We ran DD-RSH-CAM on P on N's site in wurtzite GaN (P63mc) (remark: this charge state isn't settled) and found that its nearest-neighbour distance d_NN of P (neighbour: Ga), charge 0 is 2.19 Å and its magnitude of the P displacement from its lattice site for defect charge 0 is 0.04 Å.